According to PBE0-D3(BJ)/SMD//B3LYP-D4 with 12 explicit outer waters, the aqueous equilibrium [VO(C2HO4)(OH)(H2O)2]⁺ + C2H2O4 ⇌ [VO(C2HO4)(C2H2O4)(OH)(H2O)2]⁺ (ligand, in any protonation state: oxalate) (remark: not checked against measurements, and ωB97M-V/SMD's mean absolute error on binding constants is 2.5 log units; a species often fell apart among outer waters) has a log10 of the equilibrium constant at 25 °C of -2.1.

At the ωB97M-V/SMD//B3LYP-D4 with 12 explicit outer waters level, the ligand-exchange equilibrium [NbO(C₃H₂O₄)(OH)(H₂O)₂] + C₃H₄O₄ ⇌ [NbO(C₃H₂O₄)(C₃H₃O₄)(H₂O)₂] + H₂O in water (ligand, in any protonation state: malonate) (remark: not checked against measurements, and ωB97M-V/SMD's mean absolute error on binding constants is 2.5 log units) shows a log10 of the equilibrium constant at 25 °C of 0.7 and a standard Gibbs energy of reaction at 25 °C of -4.2 kJ/mol.

According to ωB97M-V/SMD//B3LYP-D4 with 12 explicit outer waters, the aqueous-phase substitution reaction [VO(C₆H₅O₂)(OH)(H₂O)₂]⁺ + C₆H₆O₂ → [VO(C₆H₅O₂)₂(H₂O)₂]⁺ + H₂O (ligand, in any protonation state: catecholate) (remark: not checked against measurements, and ωB97M-V/SMD's mean absolute error on binding constants is 2.5 log units) has a log10 of the equilibrium constant at 25 °C of -1.7 and a standard Gibbs energy of reaction at 25 °C of 9.9 kJ/mol.

According to LC-ωPBE-D3(BJ)/SMD//B3LYP-D4 with no outer waters, the aqueous ligand-exchange step [MoOF(OH)₃(H₂O)]⁻ + HF = [MoOF₂(OH)₂]⁻ + 2 H₂O (remark: not checked against measurements, and ωB97M-V/SMD's mean absolute error on binding constants is 9.3 log units) has a log10 of the equilibrium constant at 25 °C of 10.9.

According to ωB97M-V/SMD//B3LYP-D4 with 12 explicit outer waters plus a DLPNO-CCSD(T) correction found without them, the ligand-exchange equilibrium [Sb(C₂H₄NO₂)(OH)₂(H₂O)] + C₂H₅NO₂ ⇌ [Sb(C₂H₄NO₂)₂(OH)(H₂O)] + H₂O in water (ligand, in any protonation state: glycinate) (remark: not checked against measurements, and ωB97M-V/SMD's mean absolute error on binding constants is 2.5 log units; a species may have a lower form) has a log10 of the equilibrium constant at 25 °C of 1.5.

According to PBE0-D3(BJ)/SMD//B3LYP-D4 with no outer waters, the aqueous equilibrium [TiO(H2O)5]²⁺ + C6H6O ⇌ [Ti(C6H5O)(OH)(H2O)4]²⁺ + H2O (ligand, in any protonation state: phenolate) (remark: not checked against measurements, and ωB97M-V/SMD's mean absolute error on binding constants is 9.3 log units) has a log10 of the equilibrium constant at 25 °C of -1.1.

At the ωB97M-V/SMD//B3LYP-D4 with 12 explicit outer waters level, the aqueous equilibrium [Hf(C2H4NO2)(OH)5]²⁻ + C2H5NO2 ⇌ [Hf(C2H4NO2)2(OH)4]²⁻ + H2O (ligand, in any protonation state: glycinate) (remark: not checked against measurements, and ωB97M-V/SMD's mean absolute error on binding constants is 2.5 log units) shows a log10 of the equilibrium constant at 25 °C of -0.4 and a standard Gibbs energy of reaction at 25 °C of 2.2 kJ/mol.

At the PBE0-D3(BJ)/SMD//B3LYP-D4 with 12 explicit outer waters level, [Ge(C₂H₄NO₂)(OH)₅]2- + C₂H₅NO₂ = [Ge(C₂H₄NO₂)₂(OH)₄]2- + H₂O (aqueous) (ligand, in any protonation state: glycinate) (remark: not checked against measurements, and ωB97M-V/SMD's mean absolute error on binding constants is 2.5 log units) shows a log10 of the equilibrium constant at 25 °C of -2.0.

According to ωB97M-V/SMD//B3LYP-D4 with no outer waters, the reaction [Hf(OH)₆]²⁻ + C₃H₆O₃ ⇌ [Hf(C₃H₄O₃)(OH)₄]²⁻ + 2 H₂O in aqueous solution (ligand, in any protonation state: L-lactate) (remark: not checked against measurements, and ωB97M-V/SMD's mean absolute error on binding constants is 9.3 log units) has a log10 of the equilibrium constant at 25 °C of 14.3 and a standard Gibbs energy of reaction at 25 °C of -81.6 kJ/mol.

At the PBE0-D3(BJ)/SMD//B3LYP-D4 with 12 explicit outer waters level, the ligand-exchange equilibrium [Pt(OH)₄(H₂O)₂] + C₅H₈O₂ ⇌ [Pt(C₅H₇O₂)(OH)₃(H₂O)₂] + H₂O in water (ligand, in any protonation state: acetylacetonate) (remark: not checked against measurements, and ωB97M-V/SMD's mean absolute error on binding constants is 2.5 log units) shows a log10 of the equilibrium constant at 25 °C of 8.8.

According to LC-ωPBE-D3(BJ)/SMD//B3LYP-D4 with no outer waters, the aqueous equilibrium [TaO(OH)4(H2O)]⁻ + C2H5NO2 ⇌ [TaO(C2H4NO2)(OH)3]⁻ + 2 H2O (ligand, in any protonation state: acetohydroxamate) (remark: not checked against measurements, and ωB97M-V/SMD's mean absolute error on binding constants is 9.3 log units) has a log10 of the equilibrium constant at 25 °C of 8.9.

According to r²SCAN-D4/SMD//B3LYP-D4 with no outer waters, the ligand-exchange equilibrium [MoO₂(C₃H₂O₄)(OH)(H₂O)]⁻ + C₃H₄O₄ ⇌ [MoO₂(C₃H₂O₄)(C₃H₃O₄)(H₂O)]⁻ + H₂O in water (ligand, in any protonation state: malonate) (remark: not checked against measurements, and ωB97M-V/SMD's mean absolute error on binding constants is 9.3 log units) has a log10 of the equilibrium constant at 25 °C of 0.1.